Calculated properties

- YScAu2Ga2, thin film exposing the (11-20) face, about 9 Å thick, with Hg for the outermost Au: PBEsol workfunction 4.48 eV
- Y2Ni2Cu3(1 0 0) surface (No. 12), 4.4 Å film: r²SCAN+rVV10 workfunction 3.06 eV
- BaPdSn3, thin film exposing the (100) face, about 10 Å thick, with Ni for the outermost Pd: BLYP workfunction 2.98 eV
- Y3Sc7 (C2/m), (110) surface, 9.0 Å film: PBEsol workfunction 3.07 eV
- AuBi2Sb(11-20) surface (No. 166), 10.7 Å film: r²SCAN workfunction 4.37 eV
- HfTi2Al2, thin film exposing the (100) face, about 7 Å thick (on the ordered crystal's own axes), with Mg for the outermost Al: MS1 (remark: doubtful) workfunction 3.71 eV
- Hf2TiNi(1 1 0) surface (No. 123), 8.8 Å film: PBEsol workfunction 3.97 eV
- Pt8In(1 0 0) surface (No. 139), 8.4 Å film: PBEsol workfunction 5.33 eV